PBE gives cubic Ni-Cu compound NiCu₂ in Fm3̄m, No. 225 a length of lattice vector a of 5.500 angstrom, a ρ of 7.418 g cm⁻³, an average nearest-neighbour interatomic distance of 2.381 angstrom and a minimum interatomic distance of 2.381 angstrom.
PBEsol predicts that Au substituting for Mg in MgInAlO4 in R3m (1 in 4) has a total spin magnetic moment of the cell of 1 μB and a maximum local spin moment of 0.459 μB.
PET-OMAD-S (machine-learned potential) predicts that the tetragonal scandium indium nitride Sc₄InN₅ (001) surface in I4/m, No. 87 (6.8 Å film) has a surface energy of 1.19 J m-2.
PBEsol predicts that GaVC2 in P63mc has a bulk modulus of 172 GPa.